Calculations on the (110) surface of Pd5Ni (P4/mmm) (7.7 Å film) with BEEF-vdW yield a magnetic moment per atom of 0.39 Bohr magnetons per atom. Calculations on the (110) MgMnAu2 surface (Fm-3m, #225) (9.0-Å-thick slab) with r²SCAN yield a magnetic moment per atom of 1.13 Bohr magnetons per atom. Calculations on the (100) MnFeHfSi2 surface (I-4m2, #119) (5.5-Å-thick slab) with r²SCAN yield a magnetic moment per atom of 1.03 Bohr magnetons per atom. Calculations on Mn12Ge2SnSi (Fm-3, #202) with PBEsol yield a magnetic moment per atom of 0.62 Bohr magnetons per atom. Calculations on the (001) FeCo2 surface (C2/m, #12) (11.9-Å-thick slab) with r²SCAN yield a magnetic moment per atom of 2.18 Bohr magnetons per atom. Calculations on the (110) Ba2FeBiO6 surface (Fm-3m, #225) (11.7-Å-thick slab) with PBEsol (remark: not the ground state) yield a magnetic moment per atom of 0.30 Bohr magnetons per atom. With HSE06, we obtain for the (11-20) surface of Ru2CoNi (R-3m) (6.5 Å film) a magnetic moment per atom of 1.39 Bohr magnetons per atom. Calculations on the (110) surface of RbUAuSe3 (Cmcm) (7.9 Å film) with r²SCAN yield a magnetic moment per atom of 0.33 Bohr magnetons per atom.